MgScCu2 [No. 225] | PBEsol | elastic stiffness c44 56.61 GPa | Poisson's ratio (Voigt–Reuss–Hill average) 0.300 | longitudinal wave velocity of the polycrystalline aggregate 5.255 km/s | transverse elastic wave velocity in the polycrystal 2.809 km/s | Debye temperature from elastic wave velocities 373.2 K
Hf4Pd [No. 139] | PET-MAD-S 1.6 (machine-learned potential) | elastic stiffness c44 68.53 GPa | Poisson's ratio (Voigt–Reuss–Hill average) 0.312 | longitudinal wave velocity of the polycrystalline aggregate 3.362 km/s | transverse elastic wave velocity in the polycrystal 1.758 km/s | Debye temperature from elastic wave velocities 213.6 K
ZnYScAl [No. 216] | HISS | elastic stiffness c44 82.08 GPa | Poisson's ratio (Voigt–Reuss–Hill average) 0.217 | longitudinal wave velocity of the polycrystalline aggregate 5.644 km/s | transverse elastic wave velocity in the polycrystal 3.393 km/s | Debye temperature from elastic wave velocities 404.5 K
ordered MnHgS0.5Te1.5 [No. 160] | MACE-MPA-0 (machine-learned potential) | elastic stiffness c44 9.80 GPa | Poisson's ratio (Voigt–Reuss–Hill average) 0.366 | longitudinal wave velocity of the polycrystalline aggregate 3.040 km/s | transverse elastic wave velocity in the polycrystal 1.396 km/s | Debye temperature from elastic wave velocities 146.8 K
BaSnSb2O8 [No. 164] | SevenNet-0 (machine-learned potential) | elastic stiffness c44 8.01 GPa | Poisson's ratio (Voigt–Reuss–Hill average) 0.357 | longitudinal wave velocity of the polycrystalline aggregate 4.104 km/s | transverse elastic wave velocity in the polycrystal 1.934 km/s | Debye temperature from elastic wave velocities 244.0 K
HfPdZn2 [No. 216] | HSE06 | elastic stiffness c44 63.21 GPa | Poisson's ratio (Voigt–Reuss–Hill average) 0.389
Ba2MgF6 [I4/mmm] | PET-MAD-S 1.6+D3(BJ) (machine-learned potential) | elastic stiffness c44 41.23 GPa | Poisson's ratio (Voigt–Reuss–Hill average) 0.258 | longitudinal wave velocity of the polycrystalline aggregate 4.860 km/s | transverse elastic wave velocity in the polycrystal 2.776 km/s | Debye temperature from elastic wave velocities 376.2 K
MoRh2Al [No. 123] | PET-OMAD-S (machine-learned potential) | elastic stiffness c44 158.7 GPa | Poisson's ratio (Voigt–Reuss–Hill average) 0.268 | longitudinal wave velocity of the polycrystalline aggregate 6.341 km/s | transverse elastic wave velocity in the polycrystal 3.570 km/s | Debye temperature from elastic wave velocities 494.3 K